First-principles data

Crystal	Space group	Case	Theory	Remark	Net p spin on the atom (in its PAW sphere) [electrons]
alpha-Al2O3	R-3c	La on Al's site next to interstitial Cu, charge 0, spin 1/2, about C1 symmetry, nucleus: O with 3 Al at 1.77 to 1.87 Å and 1 La at 2.18 Å, 2.38 Å from the atom with the most spin	HSE06	this charge is never the stable one	0.046
monoclinic HfO2	-	vacancy–Sr complex (VO–SrHf), charge +1, spin 1/2, on the O site with 3 Hf at a mean 2.08 Å, about C1 symmetry, nucleus: O with 3 Hf at 2.04 to 2.20 Å, 2.97 Å from the atom with the most spin	HSE06	this charge is never the stable one	0.017
β-Ga2O3	-	Zn–C complex (ZnGa–CO), charge 0, spin 1/2, on the Ga site with 4 O at a mean 1.84 Å and the O site with 3 Ga at a mean 1.87 Å, about C1 symmetry, nucleus: O with 1 Zn at 1.95 Å and 3 Ga at 1.97 to 2.02 Å, 2.92 Å from the atom with the most spin	HSE06	-	0.027
monoclinic ZrO2	P21/c	Hf on Zr's site next to interstitial O, charge +1, spin 1/2, about C1 symmetry, nucleus: O with 3 Zr at 2.07 to 2.15 Å and 1 O at 2.23 Å, 2.23 Å from the atom with the most spin	HSE06	this charge is never the stable one	0.156
wurtzite AlN	P63mc	Zr on Al's site next to a vacancy of N, charge -1, spin 1/2, about Cs symmetry, nucleus: N with 4 Al at 1.85 to 1.94 Å, 3.71 Å from the atom with the most spin, mean of 2 alike	HSE06	-	0.005
HfSiO4	I41/amd	La on Hf's site next to Si on Hf's site, charge -2, spin 1/2, about C1 symmetry, nucleus: O with 2 Si at 1.64 to 1.71 Å and 1 La at 2.46 Å, 1.71 Å from the atom with the most spin	HSE06	-	0.025
h-BN	-	H–C complex (H(i)–C(N)), at the measured lattice, charge -1, spin 1/2, about C3v symmetry, nucleus: N with 3 B at 1.43 to 1.48 Å, 2.3 Å from the atom with the most spin, mean of 3 alike	HSE06	this charge is never the stable one	0.003
HfZrO4	Pc, #7	Mn-for-Hf substitution (MnHf), polar orthorhombic phase, Hf and Zr in alternate (001) planes, charge +1, spin 2, about C1 symmetry, nucleus: O with 2 Hf at 2.01 to 2.23 Å and 1 Zr at 2.16 Å, 4.01 Å from the atom with the most spin	HSE06	a state with opposed spins is lower; the ground state is unsure	0.043